First-principles data

[rev-vdW-DF2] Ge2SbGaTe5 (space group #156), -0.75% biaxial strain in the (0001) plane: V/N = 28 Å3/atom